Calculations on cubic Al3 Co4 Ti1 [Im3̄m, no. 229] with PET-OMat-S (machine-learned potential) yield a mean atomic volume of 12.0 Å³ per atom.
Calculations on dolomite-type SrMgC₂O₆ with HSE06 yield a calculated electronic band gap of 7.06 eV.
Calculations on monoclinic Cd3 Co1 Ni2 Pt6 [C2/m, no. 12] with HSE03 yield a calculated electronic band gap of 0.00 eV.
Calculations on rhombohedral ordered Ga₀.₇₅Al₀.₂₅P [R3m, no. 160] (-0.8% [0001] uniaxial strain) with LDA yield a calculated minimum direct band gap of 1.575 eV.